scalar-relativistic ωB97M-V gives an isolated pair of neutral V and Mn atoms (lowest electronic state found, relative to the separate atoms) (remark: not checked against measurements) an interaction energy at a separation of 0.2 Å of 10697.7 eV, an interaction energy at a separation of 0.25 Å of 6557.3 eV, an interaction energy at a separation of 0.3 Å of 4193.6 eV, an interaction energy at a separation of 0.35 Å of 2811.5 eV, an interaction energy at a separation of 0.4 Å of 1974.5 eV and an interaction energy at a separation of 0.45 Å of 1439.9 eV. scalar-relativistic ωB97M-V gives an isolated Kr⁰–Sn⁰ atom pair (state: lowest found, energy reference: free atoms) (remark: not checked against measurements) an interaction energy at a separation of 0.3 Å of 10664.8 eV, an interaction energy at a separation of 0.35 Å of 7272.2 eV, an interaction energy at a separation of 0.4 Å of 5117.7 eV, an interaction energy at a separation of 0.45 Å of 3607.7 eV, an interaction energy at a separation of 0.5 Å of 2624.2 eV and an interaction energy at a separation of 0.6 Å of 1502.2 eV. scalar-relativistic ωB97M-V gives an isolated Al⁰–Cr⁰ atom pair (state: lowest found, energy reference: free atoms) (remark: not checked against measurements) an interaction energy at a separation of 1 Å of 64.65 eV, an interaction energy at a separation of 1.1 Å of 40.68 eV, an interaction energy at a separation of 1.2 Å of 26.29 eV, an interaction energy at a separation of 1.3 Å of 17.42 eV, an interaction energy at a separation of 1.4 Å of 11.69 eV and an interaction energy at a separation of 1.5 Å of 7.963 eV. scalar-relativistic ωB97M-V gives an isolated neutral Ne–Ne atom pair (state: lowest found, energy reference: free atoms) (remark: the same calculation in r2SCAN missed its lab check on noble gases' repulsion below 80 eV) an interaction energy at a separation of 0.35 Å of 733.1 eV, an interaction energy at a separation of 0.4 Å of 514.7 eV, an interaction energy at a separation of 0.45 Å of 368.6 eV, an interaction energy at a separation of 0.5 Å of 269.4 eV, an interaction energy at a separation of 0.6 Å of 153.2 eV and an interaction energy at a separation of 0.7 Å of 95.53 eV. scalar-relativistic PBE0 predicts that an isolated Ga⁰–Ba⁰ atom pair (state: lowest found, energy reference: free atoms) (remark: not checked against measurements) has an interaction energy at a separation of 0.3 Å of 10162.5 eV, an interaction energy at a separation of 0.35 Å of 6874.6 eV, an interaction energy at a separation of 0.4 Å of 4794.3 eV, an interaction energy at a separation of 0.45 Å of 3364.6 eV, an interaction energy at a separation of 0.5 Å of 2429.0 eV and an interaction energy at a separation of 0.6 Å of 1363.9 eV. scalar-relativistic LDA gives an isolated Sb⁰–Au⁰ atom pair (state: lowest found, energy reference: free atoms) (remark: not checked against measurements) an interaction energy at a separation of 1.5 Å of 33.32 eV, an interaction energy at a separation of 1.6 Å of 19.87 eV, an interaction energy at a separation of 1.8 Å of 5.477 eV, an interaction energy at a separation of 2 Å of -0.449 eV, an interaction energy at a separation of 2.2 Å of -2.663 eV and an interaction energy at a separation of 2.4 Å of -3.249 eV. scalar-relativistic LDA gives an isolated Mg⁰–Cl⁰ atom pair (state: lowest found, energy reference: free atoms) (remark: not checked against measurements) an interaction energy at a separation of 0.9 Å of 79.14 eV, an interaction energy at a separation of 1 Å of 54.64 eV, an interaction energy at a separation of 1.1 Å of 37.90 eV, an interaction energy at a separation of 1.2 Å of 25.49 eV, an interaction energy at a separation of 1.3 Å of 16.15 eV and an interaction energy at a separation of 1.4 Å of 9.332 eV. scalar-relativistic LDA predicts that an isolated Be⁰–Zr⁰ atom pair (state: lowest found, energy reference: free atoms) (remark: not checked against measurements) has an interaction energy at a separation of 0.8 Å of 84.19 eV, an interaction energy at a separation of 0.9 Å of 52.22 eV, an interaction energy at a separation of 1 Å of 31.96 eV, an interaction energy at a separation of 1.1 Å of 19.36 eV, an interaction energy at a separation of 1.2 Å of 11.70 eV and an interaction energy at a separation of 1.3 Å of 7.126 eV. scalar-relativistic Hartree-Fock predicts that an isolated Ar⁰–Cs⁰ atom pair (state: lowest found, energy reference: free atoms) (remark: not checked against measurements) has an interaction energy at a separation of 0.6 Å of 1017.5 eV, an interaction energy at a separation of 0.7 Å of 622.2 eV, an interaction energy at a separation of 0.8 Å of 409.3 eV, an interaction energy at a separation of 0.9 Å of 281.4 eV, an interaction energy at a separation of 1 Å of 198.9 eV and an interaction energy at a separation of 1.1 Å of 141.1 eV. scalar-relativistic MP2 gives an isolated pair of neutral Li and Sc atoms (lowest electronic state found, relative to the separate atoms) (remark: not checked against measurements) an interaction energy at a separation of 1.3 Å of 6.848 eV, an interaction energy at a separation of 1.4 Å of 4.965 eV, an interaction energy at a separation of 1.5 Å of 3.726 eV, an interaction energy at a separation of 1.6 Å of 2.873 eV, an interaction energy at a separation of 1.8 Å of 1.767 eV and an interaction energy at a separation of 2 Å of 1.082 eV. scalar-relativistic LDA gives an isolated pair of neutral Ti and Ga atoms (lowest electronic state found, relative to the separate atoms) (remark: not checked against measurements) an interaction energy at a separation of 1.2 Å of 37.12 eV, an interaction energy at a separation of 1.3 Å of 23.50 eV, an interaction energy at a separation of 1.4 Å of 14.86 eV, an interaction energy at a separation of 1.5 Å of 9.032 eV, an interaction energy at a separation of 1.6 Å of 5.186 eV and an interaction energy at a separation of 1.8 Å of 1.026 eV. scalar-relativistic LDA gives an isolated Ti⁰–Br⁰ atom pair (state: lowest found, energy reference: free atoms) (remark: not checked against measurements) an interaction energy at a separation of 1.2 Å of 48.36 eV, an interaction energy at a separation of 1.3 Å of 30.58 eV, an interaction energy at a separation of 1.4 Å of 18.42 eV, an interaction energy at a separation of 1.5 Å of 10.24 eV, an interaction energy at a separation of 1.6 Å of 4.731 eV and an interaction energy at a separation of 1.8 Å of -1.364 eV. scalar-relativistic CCSD(T) gives an isolated neutral S–S atom pair (state: lowest found, energy reference: free atoms) (remark: not checked against measurements) an interaction energy at a separation of 1 Å of 70.12 eV, an interaction energy at a separation of 1.1 Å of 42.88 eV, an interaction energy at a separation of 1.2 Å of 24.53 eV, an interaction energy at a separation of 1.3 Å of 12.65 eV, an interaction energy at a separation of 1.4 Å of 5.186 eV and an interaction energy at a separation of 1.5 Å of 0.635 eV. scalar-relativistic MP2 predicts that an isolated P⁰–Ru⁰ atom pair (state: lowest found, energy reference: free atoms) (remark: not checked against measurements) has an interaction energy at a separation of 1.1 Å of 59.55 eV, an interaction energy at a separation of 1.2 Å of 35.01 eV, an interaction energy at a separation of 1.3 Å of 19.69 eV, an interaction energy at a separation of 1.4 Å of 10.01 eV, an interaction energy at a separation of 1.5 Å of 3.861 eV and an interaction energy at a separation of 1.6 Å of 0.102 eV. scalar-relativistic Hartree-Fock gives an isolated Mn⁰–Fe⁰ atom pair (state: lowest found, energy reference: free atoms) (remark: not checked against measurements) an interaction energy at a separation of 1.8 Å of 5.978 eV, an interaction energy at a separation of 2 Å of 3.615 eV and an interaction energy at a separation of 2.2 Å of 2.060 eV. scalar-relativistic r²SCAN gives an isolated Co⁰–Tl⁰ atom pair (state: lowest found, energy reference: free atoms) (remark: not checked against measurements) an interaction energy at a separation of 0.8 Å of 468.0 eV and an interaction energy at a separation of 0.9 Å of 287.9 eV. scalar-relativistic PBE0 gives an isolated Mg⁰–V⁰ atom pair (state: lowest found, energy reference: free atoms) (remark: not checked against measurements) an interaction energy at a separation of 0.45 Å of 820.8 eV, an interaction energy at a separation of 0.5 Å of 599.6 eV, an interaction energy at a separation of 0.6 Å of 346.1 eV, an interaction energy at a separation of 0.7 Å of 219.5 eV, an interaction energy at a separation of 0.8 Å of 148.0 eV and an interaction energy at a separation of 0.9 Å of 99.66 eV. scalar-relativistic PBE0 predicts that an isolated pair of neutral F and Rb atoms (lowest electronic state found, relative to the separate atoms) (remark: not checked against measurements) has an interaction energy at a separation of 1.6 Å of -0.166 eV and an interaction energy at a separation of 1.8 Å of -3.245 eV. scalar-relativistic r²SCAN gives an isolated pair of neutral Mn and Rh atoms (lowest electronic state found, relative to the separate atoms) (remark: not checked against measurements) an interaction energy at a separation of 0.25 Å of 11407.8 eV, an interaction energy at a separation of 0.3 Å of 7360.0 eV, an interaction energy at a separation of 0.35 Å of 4936.1 eV, an interaction energy at a separation of 0.4 Å of 3439.0 eV, an interaction energy at a separation of 0.45 Å of 2459.5 eV and an interaction energy at a separation of 0.5 Å of 1805.9 eV. scalar-relativistic r²SCAN predicts that an isolated K⁰–Lu⁰ atom pair (state: lowest found, energy reference: free atoms) (remark: not checked against measurements) has an interaction energy at a separation of 0.3 Å of 7806.0 eV, an interaction energy at a separation of 0.35 Å of 5200.3 eV, an interaction energy at a separation of 0.4 Å of 3584.8 eV, an interaction energy at a separation of 0.45 Å of 2508.6 eV, an interaction energy at a separation of 0.5 Å of 1787.4 eV and an interaction energy at a separation of 0.6 Å of 973.8 eV. scalar-relativistic MP2 gives an isolated Cr⁰–Zn⁰ atom pair (state: lowest found, energy reference: free atoms) (remark: not checked against measurements) an interaction energy at a separation of 0.6 Å of 625.5 eV, an interaction energy at a separation of 0.7 Å of 358.7 eV, an interaction energy at a separation of 0.8 Å of 218.9 eV, an interaction energy at a separation of 0.9 Å of 137.7 eV, an interaction energy at a separation of 1 Å of 88.01 eV and an interaction energy at a separation of 1.1 Å of 57.21 eV. scalar-relativistic r²SCAN gives an isolated Ni⁰–Br⁰ atom pair (state: lowest found, energy reference: free atoms) (remark: not checked against measurements) an interaction energy at a separation of 0.6 Å of 867.3 eV, an interaction energy at a separation of 0.7 Å of 504.7 eV, an interaction energy at a separation of 0.8 Å of 290.9 eV, an interaction energy at a separation of 0.9 Å of 167.1 eV, an interaction energy at a separation of 1 Å of 99.05 eV and an interaction energy at a separation of 1.1 Å of 60.21 eV. scalar-relativistic CCSD(T) predicts that an isolated Mg⁰–I⁰ atom pair (state: lowest found, energy reference: free atoms) (remark: not checked against measurements) has an interaction energy at a separation of 0.2 Å of 11150.5 eV, an interaction energy at a separation of 0.25 Å of 6882.9 eV, an interaction energy at a separation of 0.3 Å of 4586.9 eV, an interaction energy at a separation of 0.35 Å of 3197.9 eV, an interaction energy at a separation of 0.4 Å of 2264.7 eV and an interaction energy at a separation of 0.45 Å of 1639.0 eV. scalar-relativistic Hartree-Fock gives an isolated Rb⁰–Cd⁰ atom pair (state: lowest found, energy reference: free atoms) (remark: not checked against measurements) an interaction energy at a separation of 0.7 Å of 900.2 eV, an interaction energy at a separation of 0.8 Å of 551.4 eV, an interaction energy at a separation of 0.9 Å of 338.2 eV, an interaction energy at a separation of 1 Å of 213.1 eV, an interaction energy at a separation of 1.1 Å of 139.0 eV and an interaction energy at a separation of 1.2 Å of 93.50 eV.